Computed values

asymmetric high-angle grain boundary in bcc Mo, Σ33 ($\bar{2}$ $\bar{1}$3 5)/($\bar{3}$ $\bar{3}$ 2), 33.6°, with interstitial O impurity (number 76 of 90 candidate sites, most stable first, ranked by a machine-learned force field, solute areal density 0.72 nm⁻²) was studied in PBEsol (remark: not checked against measurements), where its binding energy relative to the solute's most stable bulk Mo site, negative when bound equals -0.47 eV.